DFT results

Mg_W in a-Ta₄₀W₃₅Si₂₅, average over sites by DFT-r2SCAN (remark: not checked against measurements; a learned potential made the glass; only 2 sites gave a value) => substitution energy (against bulk Mg and bulk W) 0.78 eV
AlN(101̄0) slab whose top Al atoms each carry one F and whose top N atoms each carry one H, recoil ejection of AlF from the surface, recoil: 14.74 eV to whole AlF, direction: outward normal, Al-N bonds to surface: 3, depth of group's Al below highest atom: 1.56 Å, cell: 0.93 nm², temperature: 0 K, one trajectory by r²SCAN molecular dynamics => rise of the AlF (at 6.91 fs) 0.53 Å, rise of the AlF (at 14.17 fs) 1.04 Å, rise of the AlF (at 22.4 fs) 1.53 Å, rise of the AlF (at 32.9 fs) 2.04 Å, rise of the AlF (at 46.4 fs) 2.55 Å, rise of the AlF (at 62.9 fs) 3.02 Å
reaction N₂H₄* + F* → NH₂NH* + HF* on the Ir(100) surface by r²SCAN+rVV10//rev-vdW-DF2 (remark: not checked against measurements) => reaction energy (each species adsorbed separately) 0.23 eV
reaction Co(Me-amd)2(g) + 8 N2O(g) → Co(s) + 4 CO2(g) + 4 HCN(g) + 7 H2(g) + 8 N2(g), Me-amd: N,N'-dimethylacetamidinate by ωB97M-V with measured sublimation enthalpies (remark: this method missed its lab check) => reaction enthalpy at 298 K -18.92 eV
HfO₂/SiO₂ gate stack on Si(001), O atom (bonded to 3 Hf at 2.00 to 2.12 Å; 2.6 Å from the defect's centre; 4.5 Å into the amorphous HfO2 from the SiO2/HfO2 interface nearest the channel's upper face) at an O vacancy (charge +2; 3.5 Å into the amorphous HfO2 from the SiO2/HfO2 interface nearest the channel's upper face) in a stack by r²SCAN ΔSCF on HSE06 geometries (remark: atoms' shifts narrowly missed their lab check; one small model of the interface; atoms move off their sites; the defect has rebonded away from its first site; a final state kept from drawing electrons into an empty level) => core-level O 1s binding-energy shift (relative to the same atom without the defect) 0.11 eV
Ru(CO)₂* fragmentation step giving Ru(CO)* + CO* on a RuAl(110) slab with an Al/Ru mixed termination by optB88-vdW//rev-vdW-DF2 (remark: this method puts whole depositions too far uphill) => reaction energy (each species adsorbed separately) 0.30 eV
hexagonal GaN, Be-P pair (Be_Ga–P_N), charge 0, spin 1/2, about Cs symmetry, nucleus: P with 3 Ga at 2.24 to 2.25 Å and 1 Be at 2.25 Å, part of the defect and with the most spin by r²SCAN on HSE06 geometries (remark: the isotropic part lacks core polarization) => isotropic ³¹P hyperfine coupling a 290 MHz, axial ³¹P hyperfine coupling b (A∥ = a + 2b) 178 MHz
transition state for diffusion of O into the N-terminated ε-TaN(10-11) surface, O at 1.2 at./nm², between its strongest binding sites 0 to 2.15 Å and 2.15 to 4.3 Å under the surface by rev-vdW-DF2 (remark: the saddle leads to a state with a displaced host atom) => height of O above the clean surface's top atoms -1.41 Å, distance from O to the nearest Ta 1.97 Å, Bader charge of O -1.25 e
ordered Hf₀.₅Zr₀.₅O₂ (Pc, monoclinic), C-W pair (C_O–W_Hf), polar orthorhombic phase, Hf and Zr in alternate (001) planes, charge +1, spin 1/2, on the O site with 2 Hf and 1 Zr at a mean 2.11 Å, about C1 symmetry, nucleus: O with 2 Hf at 2.03 to 2.17 Å and 1 Zr at 2.15 Å, 2.7 Å from the atom with the most spin by DD-PBE0 on HSE06 geometries (remark: this charge is never the stable one) => isotropic ¹⁷O hyperfine coupling a -9.20 MHz, axial ¹⁷O hyperfine coupling b (A∥ = a + 2b) -3.98 MHz, quadrupole coupling eQVzz/h of ¹⁷O 1.76 MHz, net spin on the atom (in its Voronoi cell) 0.024 electrons
elementary step SiHI₂* → SiHI* + I* on RuSi(110) (CsCl structure, Ru/Si termination) precovered with 14.4 Si nm⁻², A = 0.97 nm² by harmonic transition-state theory on optB88-vdW//rev-vdW-DF2 (remark: the same calculation in rev-vdW-DF2 missed its lab check on clean surfaces' barriers) => log10 of the forward rate constant in s⁻¹ (200 °C) 8.4, log10 of the forward rate constant in s⁻¹ (300 °C) 9.1, log10 of the forward rate constant in s⁻¹ (400 °C) 9.7
amorphous Ga₂O₃, Ga atom (bonded to 4 O; to 5 O without the defect; 2.76 Å from the defect) at interstitial H (charge +1; as a hydroxyl; nearest metals Ga at 2.5 Å, Ga at 2.5 Å, Ga at 2.6 Å, Ga at 2.8 Å and Ga at 2.8 Å) by LAK on r²SCAN geometries (remark: such values missed their lab check; a learned potential made the glass) => quadrupole coupling C_Q of ⁷¹Ga 19.0 MHz
amorphous In-Ga-Zn oxide (In:Ga:Zn = 1:4:1), Ga atom (bonded to 4 O at 1.81 to 1.87 Å) (the highest in coupling of 3 such), defect-free, quenched sample 6 by DFT-r2SCAN (remark: such values missed their lab check; a learned potential made the glass) => quadrupole coupling C_Q of ⁷¹Ga -7.1 MHz, field-gradient asymmetry η 0.74
adsorbed NH₂NH on Ru(101̄5) bearing 0.6 preadsorbed 4-isopropyltoluene (p-cymene) molecules per nm², 1.69 nm² cell, cymene: p-cymene by r²SCAN+rVV10//rev-vdW-DF2 (remark: the same calculation in rev-vdW-DF2 missed its lab check on clean surfaces; the search may have missed a lower arrangement of the layer) => formation energy (against NH3(g) and H2(g)) 0.27 eV
polar orthorhombic HfO₂ (space group Pca2_1) with 3.12% of the cations replaced by Ca and 3.12% by W, fully relaxed, one Hf₃₀CaWO₆₄ SQS, uniform shift-across (SA) switching path through Pbcm, O passing through the cation planes by DFT-PBEsol (remark: not checked against measurements) => switching barrier 162.3 meV per formula unit, energy of the reversed state relative to the start, with the dopants left in place 0.5 meV per formula unit, spontaneous polarization (half the charge switched along c) 68.3 μC/cm²
Ti_Zr in a-Zr₄₁Si₁₁N₄₈, average over sites by DFT-r2SCAN (remark: not checked against measurements; a learned potential made the glass; sites were chosen for an easy hop of the host's atom) => binding energy to a neighbouring Zr vacancy (positive if they attract) -0.15 eV, barrier to hop into a neighbouring Zr vacancy 1.77 eV, activation energy of the vacancy hop relative to Zr's own (barrier difference less binding) -0.05 eV
HF attack on the phosphosilicate glass (PSG) model cluster PO(OH)₂-OPO(OH)₂ in water with rupture of the P–O bond, with 3 extra explicit water molecules and 1 M etchant, via an associative route other than the lowest route identified by PBE0-D3(BJ)/SMD//B3LYP-D4 (remark: this method missed its lab check; rough, as a constrained structure stands in for a saddle) => Gibbs energy barrier at 25 °C (largest rise from the reactants or any minimum reached first) 99.5 kJ/mol
protolytic elimination of HF from WClF₅ + HCl to form WCl₂F₄ in the gas phase by ωB97M-V//ωB97X-D3(BJ) (remark: this method missed its lab check on activation energies) => activation enthalpy at 298 K (from separated reactants, singlet path) 103.0 kJ/mol
polar orthorhombic (Pca21) HfO2 with K on 6.25% of the cation sites and compensating vacancies on 4.69% of the O sites, stress-free, one quasi-random Hf30K2O61 cell by DFT (LDA) (remark: the polar phase is strongly distorted) => mean static permittivity (at fixed strain) 22.4, static permittivity along the long axis a (at fixed strain) 20.3, static permittivity along b (at fixed strain) 22.7, static permittivity along the polar axis c (at fixed strain) 24.3
cubic ordered Ga₀.₈₇₅Al₀.₁₂₅As (F4̄3m, cubic), F dopant on an As site, ordered-alloy host, Wyckoff position 16e, coordinated by 1 Al and 3 Ga (mean bond length 2.45 Å) by DD-RSH-CAM (remark: spin-orbit coupling matters here, and is left out) => transition level above valence band (+2/0) 0.59 eV, transition level below conduction band (+2/0) 1.12 eV
rutile-type TiO₂ with 1 Ce substituted for Ti per 16 formula units, stress-free, space group Fmm2, the ideal rutile cell's axes a ≤ b, single domain at 0 K and fixed strain by DFT (LDA) (remark: the same calculation in r2SCAN+rVV10 missed its lab check; the rutile cell can't hold a distortion that may lower it; a very soft mode makes the permittivity uncertain along one axis; functionals disagree over twofold along one direction; functionals disagree on how polar it is; the cell is polar, so this may be a frozen ferroelectric's response; its symmetry isn't settled; undoped rutile TiO2 comes out much too soft) => lowest principal static permittivity 252, middle principal static permittivity 2830, lower bound on the highest principal static permittivity 1800
amorphous GaZnO_x (Ga/Zn = 1/5), Zn atom (bonded to 4 O at 1.94 to 2.00 Å) (the 2nd highest in coupling of 3 such), sample 7, generated by quenching, no defect introduced by DFT-r2SCAN (remark: such values missed their lab check; a learned potential made the glass) => quadrupole coupling C_Q of ⁶⁷Zn 8.8 MHz, field-gradient asymmetry η 0.53
m-ZrO₂, C-N pair (C_O–N_O), charge 0, spin 1/2, on the O site with 4 Zr at a mean 2.21 Å and the O site with 3 Zr at a mean 2.09 Å, about C1 symmetry, nucleus: Zr with 5 O at 2.05 to 2.20 Å, 1 N at 2.11 Å and 1 C at 2.17 Å, 2.11 Å from the atom with the most spin by DFT-HSE06 (remark: this charge is never the stable one; the isotropic part is numerically unsure by about 3 MHz; the isotropic part lacks core polarization) => principal ⁹¹Zr hyperfine value (smallest in size) 7.63 MHz, principal ⁹¹Zr hyperfine value (middle in size) 8.99 MHz, principal ⁹¹Zr hyperfine value (largest in size) 10.5 MHz
homogeneous gas reaction in which WOF₄ and SiCl(CH₃)₃ swap ligands to yield WOClF₃ and SiF(CH₃)₃ by PW6B95-D3(BJ)//ωB97X-D3(BJ) (remark: not checked against measurements) => activation enthalpy at 298 K (from separated reactants, singlet path) 51.6 kJ/mol
Cl absorbed interstitially just under the Si-terminated NbSi₂(101̄2) surface, Cl coverage of 1.0 atoms/nm², most favorable site 2.15 to 4.3 Å beneath the surface by rev-vdW-DF2 (remark: this method missed its lab check on pure metals; metastable, as a structure with a displaced host atom lies over 1 eV lower) => absorption energy (Cl taken from gaseous HCl minus ½ H2, negative if exothermic) 5.89 eV
Cd-doped wurtzite ZnS with Cd on 4.17% of cation sites, cell and ions relaxed to zero stress, one Zn₄₆Cd₂S₄₈ SQS cell, single ferroelectric domain by DFT-r2SCAN (remark: not checked against measurements) => piezoelectric constant d33 2.0 pm/V, piezoelectric constant d31 -1.3 pm/V, piezoelectric constant d15 -3.9 pm/V, piezoelectric constant d33,f of a clamped film (along c) 1.20 pm/V
unsupported (100) thin film of fluorite-structured CeO₂ (Fm-3m) with 6 cation layers, 1 HF adsorbed on each surface per 29 Å² cell by r²SCAN+rVV10 (remark: not checked against measurements) => mean bond length of F bound to 2 cations (at the surface) 2.36 Å, mean Bader charge of F bound to 2 cations (at the surface) -0.77 e, mean bond length of O bound to 2 cations (at the surface) 2.10 Å, mean Bader charge of O bound to 2 cations (at the surface) -1.02 e, mean bond length of O bound to 4 cations (at the surface) 2.41 Å, mean Bader charge of O bound to 4 cations (at the surface) -1.21 e
outward diffusive transport of F at the mixed Co–Si termination of CoSi₂(110), 1.2 fluorine atoms per square nanometer, reaching the best surface site from the best buried site no deeper than 2.15 Å by rev-vdW-DF2 (remark: not checked against measurements) => overall barrier (without zero-point energy) 0.24 eV, zero-point correction to the barrier -0.02 eV, rate prefactor (300 °C) 5e+12 s⁻¹
Si₀.₅Ge₀.₅(100) surface with OH on the Si atom and H on the Ge atom of every dimer, on alternating sides of the dimer row, etch step (*Ge)2(*GeH)Si(OH) + HF(g) + HF(g) → (*Ge)(*GeH)SiF(OH) + *GeH + HF(g) (HF breaking the Si-Ge back bond, with a second HF as the proton's relay), Si site with initial bond lengths Si-O 1.66 Å and Si-Ge 2.39, 2.39, 2.46 Å, breaking the 2.39 Å bond, 1.22 nm² cell by transition-state theory on HSE06-D3(BJ)//r²SCAN+rVV10 with a ωB97M-V cluster correction (remark: r2SCAN+rVV10 missed its lab check on barriers; one random arrangement of the alloy) => log10 of the rate constant of crossing the barrier in s⁻¹ (from the adsorbed state, 25 °C) -14.2, log10 of the rate constant of crossing the barrier in s⁻¹ (from the adsorbed state, 250 °C) -2.7, log10 of the rate constant of crossing the barrier in s⁻¹ (from the adsorbed state, 600 °C) 3.5
SiO₂(101) (α-cristobalite, 4.9 single silanols/nm²), reaction O-H* + Ta(OEt)5 → O-Ta(OEt)4* + EtOH (first ligand exchange), simulation cell of area 1.63 nm² by HSE06-D3(BJ)//r²SCAN+rVV10 with a ωB97M-V cluster correction (remark: r2SCAN+rVV10 missed its lab check on barriers) => activation barrier (from the adsorbed state) 0.06 eV, transition-state energy (relative to the separated reactants) -1.63 eV, reverse barrier (from the adsorbed products) 0.56 eV
hexagonal Ti (P6₃/mmc, hexagonal), freestanding 1.39-nm-thick (0001)-oriented thin film, 6-atomic-layer-thick film by RPBE on rescaled r²SCAN geometries (remark: functionals differ widely on its moments) => density of states at the Fermi level 1.19 states/(eV atom)
protolytic elimination of HCl from CoCl₂ + CH₃OH to form Co(CH₃O)Cl in the gas phase by collision-limit rate theory on PBE0-D3(BJ)//ωB97X-D3(BJ) (remark: the same calculation in ωB97M-V missed its lab check on rates; no saddle was found, and the real rate may be far lower) => log10 of an upper bound on the rate constant in cm³ molecule⁻¹ s⁻¹ (100 °C, high-pressure limit) -17.2, log10 of an upper bound on the rate constant in cm³ molecule⁻¹ s⁻¹ (200 °C, high-pressure limit) -15.4, log10 of an upper bound on the rate constant in cm³ molecule⁻¹ s⁻¹ (300 °C, high-pressure limit) -14.2, log10 of an upper bound on the rate constant in cm³ molecule⁻¹ s⁻¹ (400 °C, high-pressure limit) -13.3
reaction Al(iPr-amd)(C2H5)* → Al(C2H5)* + iPr-amd* on Al/Cu-terminated θ-CuAl2(101), iPr-amd: N,N'-diisopropylacetamidinate by RPBE//rev-vdW-DF2 (remark: a much lower path may exist; DFT didn't follow the whole path) => activation barrier from the adsorbed reactant 1.34 eV